DFT results

| Formula | Space group | Case | Functional | Remark | Result |
|---|---|---|---|---|---|
| Ba₂ZnF₆ | Fm3̄m | - | HSE | - | calculated minimum direct energy gap 7.49 eV; density 5.49 g/cm³; ΔE vs. competing phases 95 meV per atom |
| AcCuS₂ | Pnma | - | HSE | - | calculated minimum direct energy gap 1.52 eV |
| AgSiBS₄ | I4̄ | - | r²SCAN | - | formation energy per atom -0.52 eV per atom |
| cubic Laves phase LaAl₂ | Fd3̄m | - | r²SCAN | - | volume per atom 22.4 Å^3/atom |
| Ba2HfS4 | I4/mmm | - | r2SCAN+rVV10 | - | density 5.06 g/cm³; ΔE vs. competing phases -10 meV per atom; E_coh per atom 5.61 eV per atom |
| tetragonal spinel MnV₂O₄ | I4₁/a | - | PBEsol+U, of the electrons alone, at long wavelengths | - | refractive index n 2.406; birefringence Δn 0.092 |
| Ni₈As | I4/mmm | - | GGA-PBE | - | shear modulus μ 71 GPa; Young's modulus 190 GPa |
| HfOS | P63mc | - | r2SCAN+rVV10 | - | volume per atom 17.1 Å^3/atom |
| CuMnVO₄ | Cmcm | - | GGA-PBE | - | total magnetic moment per atom 0.00 μB/atom |
| EuTc5H4 | Cmmm | - | r²SCAN | - | volume per atom 11.7 Å^3/atom |
| Ga2Se2S | Cc | - | r²SCAN | - | density 4.55 g/cm³; ΔE vs. competing phases 7 meV per atom; E_coh per atom 3.47 eV per atom |
| CsBiHf2O6 | Pmn21 | - | r²SCAN | - | formation energy per atom -2.82 eV per atom |
| Rb₃Fe₂Br₂Cl₇ | C2/m | - | r2SCAN+U+rVV10 | - | maximum local moment m_max 3.94 μB; magnetisation μ0M 0.00 T; energy change from FM to the most stable non-FM ordering -73 meV per magnetic atom |
| NaOs₂O₆ | Fm3̄m | - | r²SCAN | - | total magnetic moment per atom 0.00 μB/atom |
| RbHgInF₆ | Pmmm | - | r2SCAN+rVV10 | - | volume per atom 19.4 Å^3/atom |
| BiSn2S2Br3 | Cmc21 | - | r2SCAN+rVV10 | - | density 5.45 g/cm³; E_coh per atom 3.18 eV per atom |
| TmMg3 | Pm-3m | - | r²SCAN | 4f moments left out | total magnetic moment per atom 0.00 μB/atom |
| Li₂MnOSe | P4/mmm | - | r2SCAN+rVV10 | - | maximum altermagnetic spin splitting 1.26 eV; average altermagnetic spin splitting 0.544 eV; energy of the lowest non-altermagnetic order relative to the lowest altermagnetic order -0.4 meV per magnetic atom |
| SrCaAt4 | P2/m | - | r2SCAN+rVV10 | - | total magnetic moment per atom 0.00 μB/atom |
| BaTcCoAs2 | I-4m2 | - | GGA-PBEsol | - | density 7.35 g/cm³; DOS at EF 0.49 per eV per atom |
| BaIr₂Si₂ | P2₁/c | - | r2SCAN+rVV10 | - | density 9.42 g/cm³; ΔE vs. competing phases -126 meV per atom; E_coh per atom 6.35 eV per atom; DOS at EF 0.31 per eV per atom |
| delta-P3N5 | C2/c | - | r²SCAN | - | shear modulus μ 272 GPa; Young's modulus 635 GPa |
| Pd₅TlAs | P4/mmm | - | r²SCAN | - | bulk modulus 152 GPa |
| BaUHg₆ | P6̄m2 | - | GGA-PBE | - | maximum local moment m_max 2.76 μB; magnetisation μ0M 0.00 T; absolute value of the spin polarization at EF 0.0 %; energy change from FM to the most stable non-FM ordering -12 meV per magnetic atom |
| NaLaNiWO6 | P21/m | - | r2SCAN+U | the magnetic order is undecided | total magnetic moment per atom 0.00 μB/atom |
| BaZnAsF | P4/nmm | gap: G0W0, wavelength: 808, thickness: 500 | r2SCAN with independent particles and G0W0's gap, at long wavelengths | - | index of refraction n(λ → ∞) at the independent-particle level 2.61; zero-frequency birefringence at the independent-particle level 0.248 |
| hexagonal CsVCl₃ | P6₃/mmc | - | HSE | - | calculated minimum direct energy gap 4.44 eV; density 3.34 g/cm³ |
| SrPb₂NiO₆ | R3 | - | r2SCAN+U | - | calculated bandgap energy 0.51 eV |
| Li₂BeTiO₄ | Pc | - | r²SCAN | - | calculated bandgap energy 5.15 eV |
| MnMo₂O₇ | R3̄ | - | PET-OMat, quasi-harmonic to first order (on a structure that the potential relaxed and DFT didn't) | - | direction-averaged linear CTE at 300 K (MLIP) 10.4 ×10⁻⁶ K⁻¹; Grüneisen parameter γ at 300 K (MLIP) 0.25; αa(300 K) from a machine-learned interatomic potential 24.8 ×10⁻⁶ K⁻¹; MLIP-predicted axial thermal expansion coefficient αb at 300 K 24.8 ×10⁻⁶ K⁻¹; MLIP-predicted c-axis CTE at 300 K -18.6 ×10⁻⁶ K⁻¹ |
| Sr₂GaOsO₆ | P4/mmm | - | r²SCAN | - | maximum local moment m_max 1.10 μB; magnetisation μ0M 0.00 T; energy change from FM to the most stable non-FM ordering -329 meV per magnetic atom |
| LiCu₃S₂ | C2/m | treated as non-magnetic | r2SCAN+rVV10 | - | calculated bandgap energy 0.09 eV |